DFT results

According to r2SCAN+rVV10, BaSrHgAs2 [No. 36] has a mean atoms-in-molecules (AIM) charge on Ba of 1.33 e, a mean atoms-in-molecules (AIM) charge on Sr of 1.40 e, a mean atoms-in-molecules (AIM) charge on Hg of -0.21 e and a mean atoms-in-molecules (AIM) charge on As of -1.26 e. At the r²SCAN level, Ca6Cu2Zn [Immm] shows a computed E_gap of 0.00 eV. At the r²SCAN level, Sc3Pt3CuGe2 [No. 189] shows an optical absorption per unit volume of a small spherical particle in water between 400 and 700 nm of 15 μm²/μm³ and an optical absorption per unit volume of a small spherical particle in water between 700 and 1350 nm of 6.5 μm²/μm³. At the HSE06 level, NaCdVO4 [No. 63] shows a computed E_gap of 4.36 eV.